1. MnPd₇Ge₂ (I4/mmm, no. 139): DFT-r2SCAN bare plasma frequency ωpl 3.84 eV, √⟨v_F²⟩ 5.54 ×10⁵ m/s, resistivity–mean free path product (ρλ) 20.7 ×10⁻¹⁶ Ω m², min. plasma freq. 3.01 eV, maximum plasma frequency 4.19 eV, product of resistivity and electron mean free path along the most favourable axis 18.0 ×10⁻¹⁶ Ω m²
2. MgFeF5 (P21/c): r2SCAN+U magnetic ordering temperature in the mean-field approximation 97 K, Weiss constant θ -101 K, spin-wave bandwidth 10 meV, largest spin-wave velocity 5.6 km s⁻¹, slowest magnon speed 0.46 km s⁻¹
3. RbTlHg₂Cl₆ (C2/c, no. 15): r2SCAN+rVV10 computed electronic band gap 2.8 eV
4. Sr₃Mg₂Sn₄ (C2/m, no. 12): DFT-r2SCAN 44 component of the elastic stiffness tensor in Voigt notation 23.8 GPa, 55 component of the elastic stiffness tensor in Voigt notation 23.0 GPa, 66 component of the elastic stiffness tensor in Voigt notation 39.1 GPa, 15 component of the elastic stiffness tensor in Voigt notation 5.3 GPa, 25 component of the elastic stiffness tensor in Voigt notation -2.4 GPa, 35 component of the elastic stiffness tensor in Voigt notation -0.2 GPa
5. SrCuSb (I41md): r2SCAN+rVV10 Sr 4d partial density of states at the Fermi level per eV per Sr atom 0.22, Cu 3d partial density of states at the Fermi level per eV per Cu atom 0.042, Sb 5s partial density of states at the Fermi level per eV per Sb atom 0.001, Sb 5p partial density of states at the Fermi level per eV per Sb atom 0.15
6. Ag₅SbS₆ (C2/m, no. 12): DFT-r2SCAN sulfur 3p band centre (filled states only, Fermi level at zero) -3.38 eV
7. Zn2TeSe (Cm): r2SCAN + SOC VB spin splitting 0.00 meV, spin-splitting parameter α of the valence band 0.06 eV Å, CB spin splitting 0.00 meV, linear spin-splitting coefficient of the conduction band 0.08 eV Å
8. RbLaHgS₃ (Cmcm, no. 63): r2SCAN+rVV10 VB1–VB2 splitting 0.00 eV
9. CdNpMoO₆ (P4₂nm, no. 102): DFT-r2SCAN absolute local spin moment on Np including SOC 2.34 μB
10. LaUPu₂O₈ (Pmmm, no. 47): r2SCAN+U formation energy from the elements -3.7 eV/atom
11. K₃Li₂NbF₉ (P3̄m1, no. 164): DFT-r2SCAN electron effective mass in the ab plane 26 m0
12. Y₂C (P6₃/mmc, no. 194): DFT-r2SCAN Y 4d partial density of states at the Fermi level per eV per Y atom 0.52, C 2p partial density of states at the Fermi level per eV per C atom 0.064
13. Ba₆Pb₂NF (Fm3̄m, no. 225): r2SCAN+rVV10 absorption cross section per unit volume of a small sphere in water from 400 to 700 nm 16 μm²/μm³, absorption cross section per unit volume of a small sphere in water from 700 to 1350 nm 5.4 μm²/μm³
14. MgFeAlO₄ (Imma, no. 74): r2SCAN+U valence-band separation Ev1 − Ev2 within the VBM spin channel 0.01 eV
15. LaRuAl4 (Pmma): DFT-r2SCAN interband imaginary permittivity ε″ at 0.5 eV 27, interband imaginary permittivity ε″ at 0.75 eV 19, interband imaginary permittivity ε″ at 1 eV 17, interband imaginary permittivity ε″ at 1.25 eV 22, interband imaginary permittivity ε″ at 1.5 eV 31, interband imaginary permittivity ε″ at 2 eV 22
16. BaSrCaMg (P4mm, no. 99): DFT-r2SCAN Vzz(Mg) 0.11 ×10²¹ V/m², Mg quadrupolar asymmetry parameter ηQ 0.00, Mg NQCC (absolute value) 0.531 MHz, highest nuclear quadrupole resonance frequency of magnesium 0.159 MHz